First-principles data

bare (0001) face of ruthenium, reaction Ru(cymene)(chd) → Ru(cymene)* + chd* (Ru(cymene)(chd) = (1,3-cyclohexadiene)(p-cymene)ruthenium) at a full inhibitor layer of aniline (bound by aniline → C6H6N* + ½ H2; 1.9 per nm²), 1.57 nm² surface unit cell, gas-phase pressure of 10 Pa by transition-state theory on optB88-vdW//r2SCAN+rVV10 (remark: not checked against measurements; a spectator ligand has slipped on or left its metal; from a constrained structure, not a true saddle; its electronic state is in doubt; the product can fall back, so it assumes a further step that takes 1 s; with estimated vibrations) -> log10 of the net rate per site in s⁻¹ at 150 °C, ignoring competing reactions -17.5, log10 of the net rate per site in s⁻¹ at 250 °C, ignoring competing reactions -16.9, log10 of the net rate per site in s⁻¹ at 350 °C, ignoring competing reactions -16.6
clean amorphous InGaZnO4, C atom (bonded to 2 H, C and Ga; one of 2 alike) of intact adsorbed GaEt3, adsorbed at an areal density of 0.86/nm² by HSE06 ΔSCF on r2SCAN+rVV10 geometries (remark: not checked against measurements; one small patch, and a learned potential made the glass; partly dissociated, with a bond stretched by over 18%; at best metastable, as a reacted form is lower) -> core-level C 1s binding-energy shift (relative to C bonded to 2 H, C and Ga in gaseous GaEt3) 0.13 eV
gas-phase reaction Zn(NMe2)(OH) → Zn(OH) + NMe2 by a collision-limit estimate on PBE0-D3(BJ) (remark: not checked against measurements) -> common logarithm of an upper bound on the high-pressure-limit rate constant in s⁻¹ at 200 °C -10.7, common logarithm of an upper bound on the high-pressure-limit rate constant in s⁻¹ at 300 °C -5.6, common logarithm of an upper bound on the high-pressure-limit rate constant in s⁻¹ at 400 °C -2.1
wurtzite ZnO in P63mc, Si on Zn's site next to a vacancy of Zn, in its lowest form at each charge by HSE06 (remark: not checked against measurements) -> variation in defect formation energy with Fermi level at the top of the valence band, charge state +1, isotropic volume change of -1.5% -5 meV, variation in defect formation energy with Fermi level at the top of the valence band, charge state +1, isotropic volume change of +1.5% -17 meV, strain-induced shift in formation energy under -2% in-plane biaxial strain on (001), q = +1, EF = E_VBM 27 meV, strain-induced shift in formation energy under +2% in-plane biaxial strain on (001), q = +1, EF = E_VBM -124 meV, change in defect formation energy at -1% strain under uniaxial stress along [100] for charge state +1, most favorable orientation, Fermi level at the VBM 3 meV, change in defect formation energy at +1% strain under uniaxial stress along [100] for charge state +1, most favorable orientation, Fermi level at the VBM -21 meV